PBE run on Sn4Rh [No. 139] finished: volume = 25 Å³/atom